compound & space group & theory & remark & bandgap pressure coefficient α$_P$ [meV/GPa] & calculated change in band gap per unit volumetric strain [eV] & calculated rate of change of the minimum vertical gap with the natural logarithm of volume [eV] & hydrostatic bulk modulus [GPa] \\
\hline
F$_3$O$_4$PSn$_3$ & R3, rhombohedral & DFT-r2SCAN & - & -51.7 & 0.90 & 2.79 & 17.3 \\
half-Heusler HfPtSn & - & DFT-r2SCAN & - & 9.3 & -1.43 & -1.14 & 153 \\
C$_5$H$_8$O$_5$ & C2, monoclinic & r2SCAN+rVV10 & - & -109 & 1.65 & 1.65 & 15.2 \\
PdF2 & P21/c & r2SCAN+rVV10 & - & -10.5 & 0.29 & -0.30 & 27.8 \\
La3CrN5 & I4/mcm & DFT-r2SCAN & - & -10.8 & 1.51 & 1.89 & 140 \\
Hf2O(PO4)2 & Cmce & DFT-r2SCAN & - & 25.6 & -4.26 & -4.55 & 167 \\
C12H8CuN10 & P21/c & r2SCAN+rVV10 & - & -66.7 & 1.18 & 1.18 & 17.7 \\
ErCo(CN)$_6$·4H$_2$O & Cmcm, orthorhombic & r2SCAN+rVV10 & 4f levels left out & 57.1 & -2.57 & -2.99 & 44.9 \\